DFT results

## GaAl2N2P (P3m1), C substituting for N (site 1 of 4), 25% C
WC results
density of electronic states g(E) within roughly 0.4 eV on either side of the Fermi level: 0.138 states/eV per atom

## LaSbO4 (C2/c)
rSCAN results
effective mass of electrons: 0.46 m_0

## c-Si, (311) surface, 9.8 Å film, hydrogen-capped
GW (G₀W₀@r2SCAN) results
theoretical bandgap energy: 2.39 eV
measured: bulk Si (cubic, Fd-3m): band gap = 1.12 eV (298 K)

## Ta4C2N (R-3m), (11-20) surface, 4.7 Å film
DFT-r2SCAN results
WF: 3.65 eV

## Mn3Al2B2 (Cmmm), (100) surface, 5.7 Å film
PET-OMat-S (machine-learned potential) results
remark: doubtful: the cells may differ in a second way, such as a distortion that only some of them made, so their differences needn't come from the stated change
E_surf: 2.57 J/m^2

## Hf5ZrFeSn2 (Amm2)
DFT-HSE06 results
density of electronic states g(E) within roughly 0.4 eV on either side of the Fermi level: 0.589 states/eV per atom
mixing enthalpy with respect to P-62m Zr6FeSn2 and P-62m Hf6FeSn2: 9.966 meV/atom

## Y3VPd12 (P4/mmm), neutral B_i defect, 32-atom cell, from the pure elements
N12 results
remark: doubtful: it includes the strain energy of another functional's geometry
defect formation enthalpy ΔH_f: -1.34 eV

## In2Sb2S3Te3 (R3m), P_S defect (site 3 of 3), 1 in 12
r2SCAN+D3(BJ) results
ΔE_sub: 1.90 eV

## NaCdSb (P4/nmm), Al substituting for Cd, 1 in 8
DFT-r2SCAN results
theoretical E_gap (HOMO-LUMO): 0.000 eV

## PdTeO3 (C2/m)
r2SCAN+rVV10 results
remark: doubtful
harmonic mean of the directional hole effective masses: 1.678 m_0

## La5FeAg2 (Pbam), (010) surface, 12.2 Å film
DFT-HSE06 results
density of electronic states g(E) within roughly 0.2 eV on either side of the Fermi level: 0.730 states/eV per atom

## Hf2ZrMo3N6 (P-62m), (10-10) surface, 13.2 Å film
N12 results
remark: doubtful: it includes the strain energy of another functional's geometry
E_surf: 2.27 J/m^2

## D022 TiAl3, Au_Ti defect, 1 in 9
DFT (LDA) results
remark: doubtful: it includes the strain energy of another functional's geometry
ΔE_sub: 1.43 eV

## D019 Ti3In (P63/mmc), Bi substituting for In, 1 in 6
r2SCAN+SOC results
density of electronic states g(E) within roughly 0.4 eV on either side of the Fermi level: 1.080 states/eV per atom

## TaCrGaC (P-3m1), (11-20) surface, 6.0 Å film
DFT-r2SCAN results
average nearest-neighbor distance: 2.142 Å
film thickness measured between the outermost atomic centers: 4.670 Å
smallest interatomic separation: 1.918 Å

## Hf4MnFe3 (P4/mmm), neutral V_Hf defect (next to 4 Fe and 4 Mn), 32-atom cell, from the pure elements
PET-OMat-S (machine-learned potential) results
defect formation enthalpy ΔH_f: 4.27 eV

## Pd5Se8 (I-4m2), neutral Se_i defect, 26-atom cell
DFT-r2SCAN results
density of electronic states g(E) within roughly 0.4 eV on either side of the Fermi level: 0.411 states/eV per atom

## LaBrI2, sheet
PBEsol+D3(BJ) results
IP: 6.20 eV

## BaCu2Al, film, in (10-10) orientation,, about 7 Å thick (on the ordered crystal's own axes), with Ag for the outermost Cu
DFT-HSE06 results
WF: 3.10 eV

## Ag2RhBr6 (P-31m), sheet, 2 layers
r2SCAN+D3(BJ) results
WF: 6.44 eV

## Sc2LiAgHf2Se8 (Imm2)
BLYP results
volume: 26.2 Å^3/atom

## HgZnS2 (Cm), (010) surface, 9.8 Å film
DFT-HSE06 results
IP: 6.39 eV

## In2SiS2Se (P-1), sheet, 2 layers
r2SCAN+rVV10 results
cleavage energy E_cl: 0.41 J/m^2

## V3Mo2Rh (P4/mmm), (101) surface, 8.6 Å film
DFT (LDA) results
density of electronic states g(E) within roughly 0.2 eV on either side of the Fermi level: 1.031 states/eV per atom

## Sc2InAlN4 (P4mm)
r2SCAN+D3(BJ) results
effective mass of electrons: 0.30 m_0

## Pt (Fm-3m)
r2SCAN+SOC results
density of electronic states g(E) within roughly 0.4 eV on either side of the Fermi level: 1.369 states/eV per atom

## V3Mo (Cmcm)
PET-OMat-S (machine-learned potential) results
Hill shear modulus: 27.77 GPa
VRH Young's modulus: 79.45 GPa
Poisson's ratio (Hill): 0.431
longitudinal sound velocity v_l (polycrystalline): 5.552 km s⁻¹
v_t (polycrystal): 1.938 km s⁻¹
Debye temperature from elastic wave velocities: 272.3 K

## Ag5Cu (Amm2), (010) surface, 7.0 Å film
DFT-HSE06 results
theoretical bandgap energy: 0.00 eV

## Rb2CoF4 (I4/mmm), (001) surface, 13.7 Å film
DFT-r2SCAN results
WF: 2.33 eV

## Cd3InGaO6 (R3m)
MN15-L results
theoretical width of the largest electronic gap close to E_F: 0.381 eV
theoretical E_gap (HOMO-LUMO): 0.381 eV

## ZrTa2N (P4/nmm)
DFT-PBEsol results
density of electronic states g(E) within roughly 0.2 eV on either side of the Fermi level: 0.638 states/eV per atom

## TaNb4Se2S2 (C2/m), neutral Ta_Se defect, 27-atom cell, from the pure elements
DFT-HSE06 results
remark: doubtful: it includes the strain energy of another functional's geometry
defect formation enthalpy ΔH_f: 4.08 eV